DFT results

According to r2SCAN on HSE06 geometries, P on Si's site next to a vacancy of N in beta-Si3N4 (space group P63/m) (charge +1, spin 1/2, on the N site with 3 Si at a mean 1.74 Å, about C1 symmetry, nucleus: N with 1 P at 1.68 Å and 2 Si at 1.75 to 1.77 Å, 1.68 Å from the atom with the most spin) (remark: this charge is never the stable one) has a C_Q(¹⁴N) of -2.99 MHz and a N↑ − N↓ in the atom's Voronoi cell of 0.044 electrons.
At the r2SCAN on HSE06 geometries level, a nearest-neighbor V_Ga–V_N pair in hexagonal GaN (charge +1, spin 1/2, about C1 symmetry, nucleus: N with 3 Ga at 1.92 to 1.93 Å, with the most spin) shows a C_Q(¹⁴N) of 3.60 MHz and a N↑ − N↓ in the atom's Voronoi cell of 0.778 electrons.